DFT results

intermetallic NbW3Mo2(013) surface (space group Imma, #74) was studied in r2SCAN, where its electron work function equals 4.1 eV.